Calculations on the V_Ta defect in M'-LuTaO4 (in the growth that favours it most) with r2SCAN with HSE06 band edges (remark: further charges may be stable) yield a defect formation energy of the -5 charge state for EF at the valence band edge of 18.87 eV.
Calculations on a Ti_In-Hf_In pair in c-In2O3 with DFT-HSE06 yield a complex binding energy for Fermi level at the host's own trapped hole's level (isolated defects minus complex) of -0.24 eV, a complex binding energy for Fermi level in the middle of the gap (isolated defects minus complex) of -0.24 eV, a complex binding energy for Fermi level at the conduction band minimum (isolated defects minus complex) of -0.24 eV and a complex binding energy for neutral pair from neutral constituents (isolated defects minus complex) of -0.24 eV.
With DFT-r2SCAN, we obtain for the (001) surface of V7Sn in I4/mmm (ending in 2 V over 2 V and 2 V) a workfunction of 3.8 eV.
With DFT-r2SCAN, we obtain for tetragonal PdPtAgZn(101) in P4mm (Pd-terminated, with Zn beneath) a workfunction of 4.6 eV.
With r2SCAN with HSE06 band edges, we obtain for interstitial H in Sr2ZnWO6 in P21/c (remark: The perfect crystal gains by a distortion that a defect or a carrier set off in another calculation, so it is probably unstable at 0 K, and these numbers are for the undistorted form) a number of unpaired electrons (q = +1) of 0.00, a number of unpaired electrons (q = 0) of 1 and a number of unpaired electrons (q = -1) of 0.00.
With DFT-r2SCAN, we obtain for monoclinic LuTa3O9(001) in P21/m (terminated by 2 O, with Lu beneath, from the bulk band edges) an E_vac − E_VBM of 7.5 eV.
With r2SCAN with HSE06 band edges, we obtain for Cd on Al's site in AgCd2AlO4 in I-42m (in equilibrium with the phases into which the crystal would decompose) a defect formation energy at mid-gap of 2.11 eV.
With DFT-r2SCAN, we obtain for the (011) surface of Ba2Ca(HPO4)2(H2PO4)2 in P21/c (ending in H (out of BaHO2) over BaO2 (out of BaHO2) and HO, from the bulk band edges) an E_vac − E_VBM of 6.7 eV.
Calculations on the V_Se defect in trigonal Zn2TeSe in P3m1 with DD-RSH-CAM yield a (+2/0) defect level above the top of the valence band of 0.77 eV and a (+2/0) defect level below the bottom of the conduction band of 1.19 eV.
With DFT-r2SCAN, we obtain for orthorhombic Li2Tm3Ge3(100) in Cmcm (Li2Tm3Ge3-terminated, with Li2Tm3Ge3 beneath) a directionally averaged tensile surface stress of 0.7 N/m.
With DFT-r2SCAN, we obtain for a random solid solution of V0.733Ta0.267B in Cmcm a ΔE_mix of 44.0 meV per atom, an alloy interaction parameter of 0.450 eV per shared site, a theoretical density of 8.30 g/cc and a relative excess volume V^E/V_Vegard of 1.2 %.
With r2SCAN+rVV10, we obtain for the (11-21) surface of Ge2Sb2S5 in P-3m1 (ending in S over Ge) an outward relaxation of surface S atoms relative to the slab center of -0.31 Å.
Calculations on the (001) surface of Ba3BPS7 in Pnma (ending in 2 S over P, from the bulk band edges) with r2SCAN+rVV10 yield an E_vac − E_VBM of 5.8 eV.
With PBE0, we obtain for a V_Al-Si_Al pair in α-Al2O3 (remark: Si_Al–v_Al(+2) can rearrange into a lower defect; the host may rearrange around Si_Al–v_Al(+2); Si_Al–v_Al can rearrange into a lower defect) a (+2/+1) defect level above the top of the valence band of 0.86 eV.
With r2SCAN with HSE06 band edges, we obtain for the O_i defect in triclinic Hf3TiO8 in P-1 a zero-phonon line energy E_ZPL for capture of a hole by the defect with charge -1 of 2.45 eV and a Franck–Condon shift for hole capture at charge -1 of 2.00 eV.
Calculations on the S_Se defect in monoclinic AgAuTeSe3 in P21/m (site 2e at 0.4 0.25 0.35, in the growth that favours it most) with r2SCAN+rVV10 with HSE06 band edges yield a defect formation energy of the 0 charge state for EF at the valence band edge of 0.14 eV.
With DFT-r2SCAN, we obtain for the (110) surface of SrCa3F8 in Pm-3m (ending in Ca2F4 over SrCaF4 and, on the other side, ending in SrCaF4 over Ca2F4) a mean surface energy γ of 0.70 J/m^2, a position of filled surface states above the valence band edge of 0.77 eV and an average isotropic surface stress (positive = tensile) of 0.7 N/m.
Calculations on orthorhombic Ge4TeSe3(010) in Pmn21 (Ge-terminated, with GeTeSe beneath, from the bulk band edges) with r2SCAN+rVV10 yield an E_vac − E_VBM of 4.5 eV.
Calculations on the V_Ag^0 defect in monoclinic Ag3BiCd2O6 in C2/m (site 4g at 0 0.35 0, Ag-rich) with DFT-r2SCAN yield a defect formation energy of 1.6 eV.
With r2SCAN+rVV10, we obtain for ZrIBr in P21/m an exfoliation energy per unit area of 15.5 meV Å⁻², an energy cost per atom of exfoliating a layer of 63 meV per atom and an E_exf (lower-energy stacking) of 15.7 meV Å⁻².
With r2SCAN+U, we obtain for monoclinic MnGeO3(010) (terminated by 2 O, with Mn beneath) a surface formation energy of 0.8 J/m^2.
With DFT-HSE06, we obtain for the Sb_Sn defect in tetragonal Ga4SnSb2Se in I-42m a (+1/0) defect level above the top of the valence band of 0.67 eV and a (+1/0) defect level below the bottom of the conduction band of 0.00 eV.
With DFT-HSE06, we obtain for the Pb_Bi defect in monoclinic BiSb3Se6 in P21/m a (0/-1) defect level above the top of the valence band of 0.00 eV and a (0/-1) defect level below the bottom of the conduction band of 0.83 eV.
With r2SCAN with HSE06 band edges, we obtain for monoclinic ZrF4 in P21/c (remark: only lower bounds) a Fermi-level limit for hole doping measured upward from the top of the valence band of 1.26 eV and an n-type Fermi-level limit below the conduction band edge of -0.80 eV.
With DFT-r2SCAN, we obtain for 211 MAX phase Ti2AlC(10-10) (Ti2Al-terminated, with 2 C beneath) an outward relaxation of surface Ti atoms relative to the slab center of -0.20 Å and an outward relaxation of surface Al atoms relative to the slab center of -0.39 Å.
Calculations on migration of the O vacancy in tetragonal Ba2Nb5O9 in P4/mmm (path: the easiest that leads in all three directions) with r2SCAN on a learned potential's paths yield a migration barrier Em for 3D percolation of 3.14 eV.
With DFT-HSE06, we obtain for the Cu_Cd defect in stannite Cu2CdSnTe4 a (0/-1) defect level above the top of the valence band of 0.04 eV and a (0/-1) defect level below the bottom of the conduction band of 0.67 eV.
With r2SCAN+rVV10 with HSE06 band edges, we obtain for interstitial Te in NaPrTe2 in Fd-3m (in the growth that favours it most) a defect formation energy at mid-gap of 2.02 eV.
With DFT-r2SCAN, we obtain for tetragonal ZrGa(101) in I41/amd (Zr-terminated, with Ga and Zr beneath) a directionally averaged tensile surface stress of 1.1 N/m.
Calculations on the (-311) surface of Gd5Y11O24 in P1 (ending in 3 O over 3 O, 3 O, 3 O and Gd2Y4, from the bulk band edges) with DFT-r2SCAN yield a conduction band minimum below the vacuum level of 1.6 eV.
Calculations on the O_S defect in marcasite FeS2 (in the growth that favours it most) with r2SCAN with HSE06 band edges yield a defect formation energy of the +1 charge state for EF at the valence band edge of 1.50 eV, a defect formation energy of the 0 charge state for EF at the valence band edge of 1.89 eV, a defect formation energy of the -1 charge state for EF at the valence band edge of 3.63 eV and a defect formation energy of the -2 charge state for EF at the valence band edge of 5.64 eV.
Calculations on the Pb_Ge defect in alpha-Ge (in the growth that favours it most) with r2SCAN with HSE06 band edges yield a defect formation energy of the 0 charge state for EF at the valence band edge of 0.93 eV.